formula, system, method, remark, result
α-cristobalite SiO2(101) surface with 4.9 single silanol groups per nm², "band of the symmetric Si-C stretch of CH3 bonded to Si (mixed with the symmetric Si-O stretch of O bonded to two Si; one mode per cell) at the reacting site before the step O-SiMe3* + Si2Cl6 → O-Si(SiCl3)Cl2* + SiMe3Cl (earlier: SiMe3(NMe2) binds at O-H and loses NMe2 as HNMe2; SiCl3 = trichlorosilyl), A_cell = 1.6 nm²", DFT-PBEsol, "not checked against measurements; less sure, as it couples to atoms that were held", infrared band strength per cell for out-of-plane polarisation 3.2 km/mol
silicon (111) surface terminated with one OH group per outermost atom, "band of the Hf-O stretch of O bonded to Hf and Si (mixed with the motion of the slab's own bonds; one mode per cell) at the reacting site after the step O-H* + HfCl4 → O-HfCl3* + HCl, A_cell = 1.2 nm²", DFT-PBEsol, "not checked against measurements; an idealized termination; the product may have lower forms; rough, from few k-points", IR band intensity per simulation cell (sum over both field directions parallel to the surface) 87 km/mol